Simulation summary

With HSE06 hybrid DFT, we obtain for the N interstitial in Ga1 P1 a r_min(N–P), charge state q = +1 of 1.70 angstrom, a r_min(N–P), charge state q = 0 of 1.62 angstrom and a r_min(N–P), charge state q = -1 of 1.62 angstrom.